DFT results

Within phonons alone in r2SCAN, at 300 K, the yttrium copper silicide YCu4Si2 (space group No. 65) is found to have a conduction-electron mean free path at 300 K calculated with r2SCAN plus any correction for spin-orbit interaction of 13.9 nm and a phonon contribution to the electrical resistivity at 300 K at the r2SCAN level, with any spin-orbit coupling (SOC) correction included of 8.73 μΩ cm.